Calculated properties

r2SCAN+rVV10 predicts that Sr2MgPb3 (Cm) has a formation energy of -0.5 eV/atom.

PET-OMat-S (machine-learned potential) gives SrCu2Se2 (C2/c) a formation energy of -0.8 eV/atom.

MACE-MPA-0 (machine-learned potential) predicts that IrNi2Si4 (R-3m) has a formation energy of -0.4 eV/atom.

vdW-DF3-opt1 gives InGa2 (I4/mmm) a formation energy of 0.0 eV/atom.

LAK predicts that MoTiSiC3 (P3m1) has a formation energy of 0.1 eV/atom.

PBEsol gives In3Y4Fe2 (P2/m) a formation energy of -0.4 eV/atom.

PET-OMat-S (machine-learned potential) predicts that Mn7Ge (Fm-3m) has a formation energy of 0.0 eV/atom.

r²SCAN predicts that LaMnP2 (R-3m) has a formation energy of -1.0 eV/atom.